r2SCAN with spin–orbit coupling run on trigonal Ba₃ZrTi₂O₉ (space group No. 164) finished: valence-band spin splitting = 0.00 meV, linear-in-k valence-band spin-splitting parameter = 0.00 eV Å, spin splitting of the conduction band = 0.00 meV, linear spin-splitting coefficient of the conduction band = 0.00 eV Å
r2SCAN+rVV10 run on tetragonal Ba₂NpS₆ (space group No. 137) finished: μ_Np = 2.92 μ_B